Simulation summary

Cd1 Cu2 Ge1 Se3 Te1 (Cm, #8), (2 0 -1) slab, CdSe2-terminated, with Ge beneath, from the bulk band edges / HSE06 / EA 4.78 eV
Ge1 In1 S5 Ta1 (P-1, #2), (1 0 1) slab, terminated by 3 S, with InS2 beneath, from the bulk band edges / r2SCAN / EA 5.44 eV
silver molybdenum fluoride AgMoF6 (P-1, #2), (1 -1 1) slab, F-terminated, with 2 F beneath, from the bulk band edges / HSE06 / EA 5.60 eV
Ag1 Ga1 Se1 Te1 (Cc, #9), (1 1 -1) slab, Se-terminated, with Ga beneath, from the bulk band edges / HSE06 / EA 4.45 eV
ordered Sr0.5Ca0.5O (R-3m, #166), (10-14) slab, SrCaO2-terminated, with SrCaO2 beneath, from the bulk band edges / r2SCAN / EA 0.19 eV
Ag2 Cd1 Se2 Si1 Te2 (C2, #5), (1 1 0) slab, terminated by half a layer of Cd, with Se beneath, from the bulk band edges / HSE06 / EA 4.43 eV
orthorhombic PZO, (0 1 0) slab, terminated by 2 O, with O beneath, from the bulk band edges / r2SCAN / EA 2.21 eV
ordered In0.25Al0.75Sb (P-43m, #215), (1 0 0) slab, terminated by half a layer of InAl, with 2 Sb beneath, from the bulk band edges / r²SCAN+rVV10 / EA 3.82 eV
SnWO4 (P213), (110) surface, ending in SnO over O, from the bulk band edges / r2SCAN / EA 2.75 eV
manganese tin sulfide Mn2SnS4 (Cmmm, #65), (1 1 0) slab, terminated by half a layer of MnSn, with 2 S beneath, from the bulk band edges / r2SCAN / EA 4.96 eV
Mg2Sn2As3P (C2), (001) surface, ending in half a plane of As over Mg, from the bulk band edges / HSE06 / EA 3.48 eV
ordered GeTe0.5Se0.5 (R-3m, #166), (0001) slab, terminated by half a layer of Ge, with Se beneath, from the bulk band edges / HSE06 / EA 3.80 eV
zinc tin oxide ZnSn2O5 (Cmcm, #63), (0 0 1) slab, O-terminated, with SnO beneath, from the bulk band edges / HSE06 / EA 4.80 eV
B6 Ba2 Mn1 O12 (R-3, #148), (01-15) slab, O-terminated, with O, O and B beneath, from the bulk band edges / r²SCAN+U / EA 1.00 eV
Cd2 Mg2 Se1 Te3 (C2, #5), (1 0 0) slab, terminated by Mg (out of MgCd), with TeSe, MgCd and 2 Te beneath, from the bulk band edges / HSE06 / EA 4.82 eV
orthorhombic calcium hafnate (Pnma, #62), (0 1 0) slab, CaO-terminated, with O beneath, from the bulk band edges / r2SCAN / EA -0.13 eV